DFT results

Crystal, Space group, Method, Lowest zone-center optical phonon frequency (negative if imaginary) [1/cm]
Ni3In2Bi, P-6m2, optB88-vdW, 76.58